{"compound": "Al8P2As3Sb3", "space_group": "No. 156", "method": "r2SCAN", "formation energy [eV atom⁻¹]": -0.45}